compound, space group, case, theory, remark, result
gaseous Ti(C5Me5)⁺, -, "triplet, cation of: (pentamethylcyclopentadienyl)titanium", r²SCAN-D4//ωB97X-D3(BJ), "the singlet is spin-contaminated, so the true gap is probably about twice this", electronic energy of the singlet state with respect to the triplet state 0.40 eV
cation-deficient wurtzite GaN with 2.08% of cation sites vacant to compensate Ge on 6.25% of cation sites, -, "fully relaxed, single Ga44Ge3N48 SQS", HSE06 on r²SCAN+rVV10 geometries, this method missed its lab check, calculated band gap (counting any defect levels) 2.10 eV
"B–Ar pair (neutral atoms, isolated)", -, "lowest electronic state found, relative to the separated-atom limit", scalar-relativistic LDA, not checked against measurements, interaction energy ΔE_int at 0.07 Å 11567.3 eV; interaction energy ΔE_int at 0.1 Å 6857.5 eV; interaction energy ΔE_int at 0.125 Å 4831.5 eV; interaction energy ΔE_int at 0.15 Å 3586.9 eV; interaction energy ΔE_int at 0.2 Å 2183.1 eV; interaction energy ΔE_int at 0.25 Å 1422.4 eV
hydroxylated α-cristobalite SiO2(101) with 4.9 single silanols per nm², -, "etch step (*O)3Si(OH) + HF(g) + H2O(g) → (*O)2SiF(OH) + *OH + H2O(g) (HF breaking the Si-O back bond, with H2O as the proton's relay), simulation cell with a 1.63 nm² cross-section parallel to the surface", transition-state theory on ωB97M-V//r²SCAN+rVV10 with a CCSD(T) cluster correction, r2SCAN+rVV10 missed its lab check on barriers; the products lie above the transition state, log10(k/s⁻¹) from the adsorbed state at 25 °C -9.1; log10(k/s⁻¹) from the adsorbed state at 250 °C -0.3; log10(k/s⁻¹) from the adsorbed state at 600 °C 4.3
RbCu4S3, P4/mmm, DFT-r2SCAN optimised crystal structure, r²SCAN, -, ballistic conductance per unit area across the (001) plane 0.0902 ×10¹⁵ S/m²; ballistic conductance per unit area across the (100) plane 0.306 ×10¹⁵ S/m²; ballistic conductance per unit area across the (110) plane 0.288 ×10¹⁵ S/m²; ballistic conductance per unit area across the (101) plane 0.292 ×10¹⁵ S/m²; ballistic conductance per unit area across the (111) plane 0.282 ×10¹⁵ S/m²
reaction 2 NiAl(s) + Al(CH3)3(g) → Ni2Al3(s) + 3/4 C(s) + 9/4 CH4(g), -, -, optB88-vdW//rev-vdW-DF2, "this method missed its lab check, putting depositions too far uphill", ΔE_rxn (electronic) -1.71 eV; Gibbs free energy of reaction at 200 °C and 1 bar partial pressure of each gas -1.98 eV; Gibbs free energy of reaction at 300 °C and 1 bar partial pressure of each gas -2.04 eV; Gibbs free energy of reaction at 400 °C and 1 bar partial pressure of each gas -2.10 eV
GaAs, -, "As_Ga, ground-state structure at each charge state q", r²SCAN, -, "ΔV_rel (q = +1, EF = EV) 8.9 Å^3; charge-state +1 relaxation volume, Fermi level pinned to the conduction band edge 26.7 Å^3; biaxial strain coefficient of the formation energy ((001) plane, tensile strain positive) in charge state +1, Fermi energy at the valence-band maximum -46 meV/%; strain sensitivity of the charged-state formation energy at the VBM, q = +1, uniaxial tensile stress along [110], signed per unit tensile strain -23 meV/%"
gaseous ZnEt(OSiH3), -, name: ethyl(siloxo)zinc, ωB97X-D3(BJ), -, Hirshfeld charge on Zn 0.58 e; q_Hirshfeld(Et) -0.17 e; Hirshfeld charge on the siloxo ligand -0.41 e
amorphous HfO2 with 6.7 OH per nm², -, "reaction O-H* + HfCl4 → O-HfCl3* + HCl at a full inhibitor layer of (dimethylamino)trimethylsilane (bound by SiMe3(NMe2) + H* → SiC3H9* + C2H7N; 2.5 per nm²), less one molecule per cell,, 1.19 nm² cell, gas at 10 Pa", transition-state theory on rev-vdW-DF2//r²SCAN+rVV10, "not checked against measurements; from a constrained structure, not a true saddle; one patch of a glass that a learned potential made; other bonds change too; the products lie above the transition state; with estimated vibrations", "log10(r_net / s⁻¹) per site at 150 °C, competing reactions neglected -2.2; log10(r_net / s⁻¹) per site at 250 °C, competing reactions neglected 0.7; log10(r_net / s⁻¹) per site at 350 °C, competing reactions neglected 2.7"
amorphous indium zinc oxide with an atomic In:Zn ratio of 1:2, -, "O atom (of a hydroxyl; neighbours Zn at 1.98 Å (which has 4 O), Zn at 2.12 Å (4 O), In at 2.57 Å (6 O); H at 0.973 Å; 0.97 Å from the defect) at interstitial H (charge -1; as a hydroxyl; nearest metals Zn at 2.5 Å, Zn at 2.5 Å, Zn at 2.7 Å, In at 2.9 Å and Zn at 3.1 Å)", HSE06 on r²SCAN geometries, "such values missed their lab check; a learned potential made the glass; it may ionize in a larger cell; metals trap two of the electrons, and in HSE06 such forms are almost never as stable as charge +1; includes a lasting rearrangement of the glass", ¹⁷O quadrupole coupling C_Q (eQV_zz/h) -6.17 MHz; EFG asymmetry parameter η 0.55
Fe in place of Ti paired with a vacancy of O at the head-to-tail 90° domain wall on (101) in tetragonal PbTiO3, -, "charge +1, defect at (0.5, 0.5, 0.5) and (0.5, 0, 0.5) of the non-polar parent's cell, one defect per 89 Å² of wall", HSE06 on r²SCAN+rVV10 geometries, "not checked against measurements; the periodic cell distorts the wall's potential step; uncorrected for its images' field, which can attract the wall", "binding energy between defect and domain wall, Eb > 0 for attraction 0.383 eV; absolute difference in defect energy between the two domains 0.020 eV"
the gas-phase ion-pair formation e⁻ + SnF4(CO) → SnF3(CO)⁺ + F⁻ + e⁻, -, -, ωB97M-V//ωB97X-D3(BJ), not checked against measurements, thermochemical threshold at 0 K 10.16 eV
gaseous ZrFCl3, -, name: trichlorofluorozirconium, r²SCAN-D4//ωB97X-D3(BJ), -, vertical ionization energy 11.34 eV
Ir, Fm-3m, "free-standing (111) nanofilm (thickness 1.78 nm), 8 layers of atoms, upper face decorated with ordered nitrogen adatoms (7.8 nm⁻²), J ∥ [1-21], T = 300 K", RPBE on rescaled r²SCAN geometries, not checked against measurements, ballistic conductance per unit width G/W 33.6 G₀/nm; Sharvin conductance per unit cross section GSh/A 1.45 ×10¹⁵ S/m²; ballistic conductance per unit area relative to bulk 0.734; σ/σ_bulk (same constant τ) 0.546; ballistic conductance normalized to the clean-film value in the same crystallographic direction 0.885
NiCl2(10-14), -, "reaction Ni* + pyridine(g) → Ni(py)* (py = pyridine) at a top Ni atom (originally bonded to 5 Cl), 1.44 nm² cell", RPBE//r²SCAN+rVV10, not checked against measurements, reaction energy of the ligand's uptake -0.61 eV
CH3CH2CH2CH3 adsorbed on Si-terminated TiSi(210) (axes b < c < a), -, -, RPBE//rev-vdW-DF2, the same calculation in rev-vdW-DF2 missed its lab check, adsorption energy E_ads (negative = bound) 0.24 eV; formation energy relative to CH4(g) and H2(g) 2.62 eV
CuAu-I ordered InGaAs2, P-4m2, "vacancy of As next to interstitial H, an ordered alloy, in its lowest form at each charge", HSE06, not checked against measurements, "ΔE^f (q = 0, hydrostatic, ΔV/V0 = -1.5%) -62 meV; ΔE^f (q = 0, hydrostatic, ΔV/V0 = +1.5%) 49 meV; strain-induced shift in formation energy under -2% in-plane biaxial strain on (001), charge state q = 0 -252 meV; strain-induced shift in formation energy under +2% in-plane biaxial strain on (001), charge state q = 0 161 meV; strain-induced shift in formation energy for the lowest-energy defect orientation, uniaxial stress along tetragonal [100], -1% strain, q = 0 -134 meV; strain-induced shift in formation energy for the lowest-energy defect orientation, uniaxial stress along tetragonal [100], +1% strain, q = 0 -40 meV"
gas-phase reaction ReCp(C2H4)(CO)2 → ReCp(C2H4)(CO) + CO, -, -, a collision-limit estimate on ωB97M-V//PBE0-D3(BJ), not checked against measurements, log10 of the upper limit to the high-pressure-limit rate constant (s⁻¹) at 200 °C -7.5; log10 of the upper limit to the high-pressure-limit rate constant (s⁻¹) at 300 °C -3.1; log10 of the upper limit to the high-pressure-limit rate constant (s⁻¹) at 400 °C 0.1
low-density amorphous structure of InGaZnO4 at 5.53 grams per cubic centimetre, -, "Zn atom (bonded to 4 O; 3.71 Å from the defect) at an O vacancy (charge 0; the missing O was bonded to 2 In and 1 Zn; nearest metals In at 1.6 Å, In at 1.9 Å, Zn at 3.4 Å, Zn at 3.4 Å and Zn at 3.5 Å)", HSE06 on r²SCAN geometries, "such values missed their lab check; a learned potential made the glass; the sign means little, as η is near 1", ⁶⁷Zn NQCC (C_Q) -17.8 MHz
"monoclinic (P21/c) Hf0.5Zr0.5O2 with Gd on 6.25% of the cation sites, Ti on 3.12% of the cation sites and compensating vacancies on 1.56% of the O sites", -, "stress-free, one quasi-random Zr15Hf14Gd2TiO63 cell", r²SCAN+rVV10, -, effective CN of Ti 5.3; average first-shell bond length of Ti 1.966 Å; effective CN of O 3.4; average first-shell bond length of O 2.133 Å
B(SiCl3)Cl2(g) dissociating to BCl2(g) and SiCl3(g), -, -, CCSD(T)//ωB97X-D3(BJ), not checked against measurements, dissociation energy at 0 K 3.77 eV
O at the Ir(111)/TiN(111) coincidence interface with N-terminated TiN, -, "1 solute per 1.02 nm², 16:13 surface unit cell match, twist angle 13.9°, TiN strain 0.8% and 0.8%", RPBE, "the same calculation in r2SCAN missed its lab check; an idealized interface, with no sites tried inside the TiN", "Rice-Wang strengthening energy per solute atom (positive = strengthening, negative = embrittling), solute remaining on the Ir surface -2.46 eV"
CdTe, F-43m, "H interstitial at the (111) CTB, rotation-type twin, total supercell charge +1", r²SCAN, not checked against measurements, "minimum segregation energy over sites in the planar fault, for the side of the polar fault on which the defect has the lower energy, negative if bound to the fault -0.008 eV; dopant segregation energy at the most favorable site near the fault, taken from the side of the polar fault with the lower dopant energy, negative values meaning segregation is favored -0.017 eV"
anatase TiO2, I4_1/amd, Zr_Ti, r²SCAN, -, Bader charge of the Zr atom in charge state 0 2.68 e